The (010) face of GaInPSb (Cm) (10.6 Å film) was studied in HSE06, where its computed direct gap Eg,dir equals 1.506 eV.

Within HSE06, AlCoNb2Ru (C2/c) is found to have a computed band gap of 0.00 eV.